TaNb2Ge6 (space group C222), (001) surface, 6.7 Å film / r2SCAN+D3(BJ) / theoretical band gap: 0.0 eV
Ni3Pd(010) (space group C2/m, #12), film 7.7 angstroms in thickness / HSE / theoretical band gap: 0.0 eV
LaAg2Zn (space group R-3m), (11-20) surface, 6.9 Å film / r²SCAN / theoretical band gap: 0.0 eV
Mo2TaW(100) (space group Immm, #71), film 11.1 angstroms in thickness / HSE12s / theoretical band gap: 0.0 eV
CuHfPd(110) (space group I4mm, #107), film 9.5 angstroms in thickness / GGA-PBEsol / theoretical band gap: 0.0 eV
Mg2S2SeZn(100) (space group Cmc21, #36), film 17.9 angstroms in thickness / TM / theoretical band gap: 2.9 eV
Ba2Sr2Zn (space group I4/mmm, #139) / HSE / theoretical band gap: 0.0 eV
ordered Sr0.5Ca0.5O(110) (space group P4/mmm, #123), film 22.3 angstroms in thickness / HSE (remark: doubtful: two programs disagree under PBEsol) / theoretical band gap: 3.7 eV
CdS (space group R3m), (11-20) surface, 6.2 Å film / GGA-PBEsol / theoretical band gap: 1.9 eV; vs observed: bulk CdS (wurtzite, P63mc): band gap = 2.45 eV (direct)
K2PtSe2 (space group C2/m, #12) / r²SCAN / theoretical band gap: 1.2 eV
Bi3Ca2In2(110) (space group C2/m, #12), film 8.7 angstroms in thickness / HSE03 / theoretical band gap: 0.0 eV
AsIn6P5(100) (space group C2, #5), film 18.8 angstroms in thickness / DFT-LDA / theoretical band gap: 0.6 eV
Ta3Al2 (space group P4/mbm), (100) surface, 17.3 Å film / HISS+SOC / theoretical band gap: 0.0 eV
BiInSn(100) (space group I4mm, #107), film 9.0 angstroms in thickness / HSE / theoretical band gap: 0.0 eV
CHf2Zn(11-20) (space group R-3m, #166), film 9.7 angstroms in thickness / HSE / theoretical band gap: 0.0 eV
IrNi5 (space group C2/m, #12) / PBEsol+DMFT / theoretical band gap: 0.0 eV